First-principles data

Task: estimate the r2SCAN+rVV10 result for BeCrO3H (space group P-3m1).
Answer: volumetric mass density 3.91 g cm⁻³, decomposition energy ΔE_d (compound minus competing phases) 47 meV atom⁻¹ and atomization energy per atom 5.37 eV/atom

Task: estimate the PBE result for LiI (space group Pnma).
Answer: volumetric mass density 3.18 g cm⁻³, decomposition energy ΔE_d (compound minus competing phases) 14 meV atom⁻¹ and atomization energy per atom 2.69 eV/atom
Experiment gives LiI (Fm-3m) a density of 4.08 g/cm³ (298 K, Eu-activated) and a cohesive energy of 544 kJ/mol (sum over several changes of state).

Task: estimate the vdW-DF3-opt2 result for InAlTe3 (space group C2/m).
Answer: volumetric mass density 5.15 g cm⁻³, decomposition energy ΔE_d (compound minus competing phases) 64 meV atom⁻¹ and N(E_F) 0.32 per eV per atom

Task: estimate the r2SCAN+rVV10 result for RbSmS2 (space group R-3m).
Answer: volumetric mass density 4.41 g cm⁻³ and decomposition energy ΔE_d (compound minus competing phases) -174 meV atom⁻¹